Calculated properties

Fe3 Mn1 O16 P4 (space group Pc) was studied in r²SCAN+U, where its density equals 3.63 g/cm³ and its energy above competing phases equals 7 meV/atom.
MgCu2-type ZrV2 was studied in DFT (r2SCAN), where its formation energy equals 0.06 eV/atom.
Sb3 Se4 (space group C2/m) was studied in r²SCAN+rVV10, where its bulk modulus equals 31 GPa.
Within r²SCAN+rVV10, F4 Nb1 (space group I4/mmm) is found to have a largest atomic moment of 0.41 μB, a magnetisation of 0.00 T and a lead of parallel spins over the best other order of -95 meV per magnetic atom.
glaserite-type K3HoV2O8 was studied in DFT (r2SCAN) (remark: 4f moments left out), where its magnetic moment equals 0.00 μB/atom.
Within G0W0@r²SCAN (with r²SCAN's spin-orbit coupling added), O8 P1 Rb1 Sb2 (space group C2/c) is found to have a calculated least direct gap by G0W0 with spin-orbit coupling of 5.42 eV and a calculated excess of the least direct gap over the band gap by G0W0 with spin-orbit coupling of 0.12 eV.
Within r²SCAN, for the best-conducting or the mean polarisation, Ge1 Lu3 S2 (space group C2/c) (remark: above a zero of ε1 at 1.33 eV that is too damped to count) is found to have an energy of the lowest plasmon for the best-conducting or the mean polarisation of 18.19 eV.
B1 C2 Ta3 (space group P-3m1) (spin-orbit: if heavy) was studied in the Boltzmann equation for a metal (on r²SCAN's electron-phonon coupling, with PBEsol's spin-orbit correction), where its phonon-limited resistivity at 300 K equals 21.63 μΩ cm, its phonon-limited resistivity at 300 K along the best direction in r2SCAN, with any correction for spin-orbit coupling equals 21.07 μΩ cm, its ratio of the highest to the lowest resistivity by direction in r2SCAN, with any correction for spin-orbit coupling equals 1.04, its mean free path of electrons at 300 K in r2SCAN, with any correction for spin-orbit coupling equals 4.4 nm, its Drude lifetime of the electrons at 300 K in r2SCAN, with any correction for spin-orbit coupling equals 5.3 fs and its resistivity at 300 K of a square wire 8 nm wide in r2SCAN, with any correction for spin-orbit coupling equals 33.6 μΩ cm.
Within DFT (r2SCAN), Ga1 Pr6 Y1 (space group P4/mmm) is found to have a density of 6.12 g/cm³, an energy above competing phases of 43 meV/atom and a states at Fermi level of 0.74 per eV per atom.
Within hybrid DFT (HSE06), Ac1 N1 (space group P63mc) is found to have a calculated band gap of 0.87 eV.
the F2 O1 (111) surface (space group Aea2) was studied in r²SCAN+rVV10, where its surface energy equals 0.09 J/m2.
Cl4 Cs2 Hg1 (space group P21212) was studied in r²SCAN+rVV10, where its bulk modulus equals 9 GPa.